Computed values

r2SCAN + T-matrix and Boltzmann transport run on 4H-SiC [P63mc], Cd replacing Si, 4H polytype, hexagonal silicon site, q = +1, 3 unpaired spins, without phonon-carrier scattering, defect density 1e20 cm⁻³, orientation-averaged (remark: this method missed its lab check on dopants that give free carriers; the defect's scattering is probably a little low; leaves out scattering by the defect's spin or reorientation) finished: lattice thermal conductivity at 300 K (with only the defect's force-constant change) = 227 W/(m K)